SrCaAl2Si2O8F2 (C2, #5) (-2.25% isotropic strain within the (010) plane) was studied in r2SCAN, where its static εr equals 8.7.
the strontium calcium oxide SrCa3O4 (Pm-3m, #221) (+1% isotropic strain within the (001) plane) was studied in r2SCAN+D3(BJ)-ATM, where its static εr equals 19.1.
the cesium zinc gallium fluoride CsZnGaF6 (P312, #149) (at the lattice parameters of CsZnAlF6) was studied in r2SCAN, where its static εr equals 5.2.
Within r2SCAN, In4S2TeSe3 (P1, #1) is found to have a static εr of 11.5.
the lithium lanthanum bismuth sulfide Li2LaBiS4 (P2/m, #10) was studied in PBEsol, where its static εr equals 63.8.
Ge2N2O (Cmc21) (+2% uniaxial strain along [010], other dimensions held) was studied in r2SCAN, where its static εr equals 7.1.
Within r2SCAN, SbScO3 (R3m, #160) is found to have a static εr of 11.6.
Within PBEsol, the sodium lithium aluminum fluoride NaLi2AlF6 (R-3, #148) is found to have a static εr of 7.7.